First-principles data

Calculations on Mg3HfTi2Ag6 intermetallic (No. 65) ([100] axis strained uniaxially by -2%) with MACE-MPA-0 (machine-learned potential) (remark: doubtful: it relaxed to a cell whose proportions differ from the given one's by over 8%) yield an average volume per atom of 18.2 Å^3/atom.

Calculations on ordered LiGaS1.5Te0.5 (No. 5) with PBEsol yield a harmonic average of the effective mass of holes over crystal directions of 0.545 m_e, a GH of 19.11 GPa, a Young's modulus (Voigt–Reuss–Hill average) of 49.59 GPa, a Hill-averaged Poisson ratio of 0.297 and a longitudinal acoustic velocity (polycrystalline average) of 4.294 km/s.